Simulation summary

[PBEsol] Li2BeSi in P6_3/mmc, hexagonal: formation enthalpy = -0.20 eV atom⁻¹
[PBEsol] LiCaAuGe in F-43m: formation enthalpy = -0.55 eV atom⁻¹
[r²SCAN] Mg2ZnF6 in P321, trigonal: formation enthalpy = -3.40 eV atom⁻¹
[r²SCAN] YbZn2 in Imma, orthorhombic: formation enthalpy = -0.39 eV atom⁻¹